DFT results

With rev-vdW-DF2, we obtain for Mo(C$_6$H$_6$)$_2$ adsorbed on the Mo(110) surface precovered with 1.1 × 10^14 C$_6$H$_6$/cm² (1.75 nm² surface supercell) a q$_{Bader}$(ads) of -0.78 e, a Δφ on adsorption of -0.39 eV and a highest harmonic vibrational frequency of the adsorbate of 3092 1/cm.